Computed values

Sr2PtO4 (space group Pbam) / r2SCAN shifted to the HSE06 gap / RI (long-wavelength limit) 2.14 / ion-clamped dielectric constant 4.60 / refractive index at 589 nm 2.23 / zero-frequency electronic birefringence Δn(0) 0.216 / birefringence value (Δn) at λ = 589 nm 0.248 / absorption threshold for vertical transitions at α = 1 μm⁻¹ 2.77 eV
monoclinic Ba$_3$Ag$_2$Sn$_2$ (space group C2/m) / r²SCAN / V$_{zz}$(Ag) 14.9 ×10²¹ V/m² / asymmetry parameter of the electric field gradient at Ag 0.54 / V$_{zz}$(Sn) 13.5 ×10²¹ V/m² / asymmetry parameter of the electric field gradient at Sn 0.34
rhombohedral LaCo (space group R$\bar{3}$m) / r2SCAN+rVV10 / mean La Bader volume 31.8 Å^3 / mean Co Bader volume 18.6 Å^3
Zr2Ni3Ge (space group P63/mmc) / r²SCAN / mean atomic volume 14.4 Å³ per atom